{"compound": "CeCuNTe", "space_group": "No. 129", "method": "r2SCAN meta-GGA", "nearest neighbours (Ce–N) [Å]": 2.30, "nearest neighbours (Cu–Te) [Å]": 2.64}
{"compound": "Ba10LaBi9O30", "space_group": "No. 2", "method": "r2SCAN meta-GGA", "nearest neighbours (Bi–O) [Å]": 2.10, "nearest neighbours (La–O) [Å]": 2.35, "nearest neighbours (Ba–O) [Å]": 2.69}
{"compound": "Zr2BSe", "space_group": "No. 166", "method": "r2SCAN meta-GGA", "nearest neighbours (Zr–B) [Å]": 2.43, "nearest neighbours (Zr–Se) [Å]": 2.81}
{"compound": "CaInVCl6", "space_group": "No. 149", "method": "r²SCAN+U+rVV10", "nearest neighbours (V–Cl) [Å]": 2.40, "nearest neighbours (Ca–Cl) [Å]": 2.72, "nearest neighbours (In–Cl) [Å]": 3.10}